Simulation summary

Crystal & Symmetry & Case & Functional & Workfunction [eV] \\
\hline
fluorite-type PtIn$_2$(3 1 1) surface & - & 5.8 Å thick & PBEsol & 4.37 \\
Ba$_3$Sr$_2$Pt(0 1 0) surface & Immm, #71 & 12.3 Å thick & r2SCAN & 2.42 \\
Au$_4$Ag$_5$In & - & thin film exposing the (100) face, thickness: approx. 7 Å, indexing: ordered cell, substitution: Cu for outermost Ag & PBEsol & 4.65 \\
Ba$_4$Zn$_2$In(10$\bar{1}$1) surface & R$\bar{3}$m, #166 & 9.8 Å thick & vdW-DF & 0.36 \\
Zr$_2$Sn(10$\bar{1}$0) surface & P6$_3$/mmc, #194 & 8.7 Å thick & MS-B86bl & 3.80 \\
TaW$_6$(1 0 1) surface & I4/mmm, #139 & 9.4 Å thick & PBEsol & 4.17 \\
BaZn(1 1 0) surface & Pm$\bar{3}$m, #221 & 16.9 Å thick & vdW-DF-cx & 0.99 \\
Au$_4$Cu$_2$Zn$_3$ & - & thin film exposing the (001) face, thickness: approx. 12 Å, indexing: ordered cell, substitution: Ag for outermost Au & vdW-DF-cx & 4.04 \\